DFT results

PBEsol on HSE06 geometries gives S on the As site adjacent to antisite Ga on the As sublattice in cubic GaAs (charge +1, spin 1, about Cs symmetry, nucleus: As with 4 Ga at 2.45 to 2.49 Å, 3.94 Å from the atom with the most spin, mean of 2 alike) (remark: the ground state is unsure; the isotropic part lacks core polarization; in a test radical the isotropic part was over 25% off the all-electron value) an isotropic hyperfine coupling to arsenic-75 of 18.2 MHz and an axial component T of the As-75 hyperfine tensor (A∥ = a_iso + 2T) of 11.1 MHz.